Formula & Case & Functional & Remark & Log10 of the equilibrium fractional coverage by the intact molecule, ignoring reactions (250 °C) \\
\hline
a-SiO$_2$ with a surface OH coverage of 4.1 per nm² & bis(ethylcyclopentadienyl)ruthenium adsorbed on a full inhibitor layer of 1,3-dimethylimidazol-2-ylidene (bound by IMe + H* → C5H9N2*; 0.7 per nm²), A = 1.45 nm², P = 10 Pa & transition-state theory on ωB97M-V//r²SCAN+rVV10 & not checked against measurements; one patch of a glass that a learned potential made; the slab has a lower form; with estimated vibrations & -4.1 \\